DFT results

According to DFT-r2SCAN, C5 Hf4 Nb1 (R-3m) has a length of lattice vector a of 3.256 Å and a lattice constant c of 39.91 Å.
At the DFT-r2SCAN level, N2 Sc4 Se3 (C2/m) shows a length of lattice vector a of 12.53 Å, a lattice parameter b of 3.686 Å and a lattice constant c of 9.542 Å.
According to DFT-r2SCAN, In2 Se1 Te1 (R-3m) has a length of lattice vector a of 4.292 Å and a lattice constant c of 20.83 Å.
According to DFT-r2SCAN, La substituting for Hf in HfGeO4 (I41/a) (1 in 4) has a length of lattice vector a of 4.921 Å, a lattice constant c of 10.89 Å, a mean dopant–neighbour distance over the 8 closest atoms of 2.428 Å and a volume change per atom of 6.433 %.
At the DFT-HSE06 level, Na2 O6 Te1 Ti1 (R3) shows a length of lattice vector a of 5.212 Å, a lattice constant c of 15.85 Å, a density of 4.240 g/cc, a mean nearest-neighbor separation of 1.993 Å and an average distance between Na and its 6 nearest neighbours of 2.428 Å.
According to DFT-r2SCAN, Mn substituting for Si in Ge3Si (R-3) (1 in 16) has a length of lattice vector a of 9.737 Å, a lattice constant c of 5.932 Å, a mean dopant–neighbour distance over the 4 closest atoms of 2.465 Å and a volume change per atom of -0.262 %.
According to DFT-PBEsol, Cu2 Ge1 Se4 Zn1 (Fmm2) has a length of lattice vector a of 7.868 Å, a lattice parameter b of 7.874 Å, a lattice constant c of 11.09 Å, a density of 5.617 g/cc, a mean nearest-neighbor separation of 2.389 Å and an average distance between Ge and its 4 nearest neighbours of 2.422 Å. When Cu2 Ge1 Se4 Zn1 (tetragonal) is measured, the density is 5.52 g/cm³ (calculated from X-ray cell).
According to DFT-r2SCAN, Al1 Ga1 In1 P3 (Pm) has a length of lattice vector a of 6.881 Å, a lattice parameter b of 3.960 Å and a lattice constant c of 9.714 Å.